DFT results

According to r2SCAN+rVV10, Tl3In2Cl2Br3 (Cm) has a ΔHf of -1.01 eV per atom.
According to r2SCAN+D3(BJ)-ATM, Fr2Na3Br5 (C2/m) (remark: doubtful) has a direction-averaged hole mass mh (harmonic mean) of 2.927 mₑ.
At the HSE06+BSE level, BeO (P42/mnm) shows an EB of the lowest-lying direct exciton of 0.742 eV and a refractive index at 589 nm including excitonic effects of 1.753. Experimentally, BeO (hexagonal, P63mc) has a refractive index of 1.719 (293 K). Experimentally, BeO (wurtzite, P63mc) has an exciton binding energy of 0.175 eV.
At the GGA-PBEsol level, BeZn3Te4 (Pm) (remark: without LO-TO splitting) shows an ω_max(Γ) of 441 1/cm.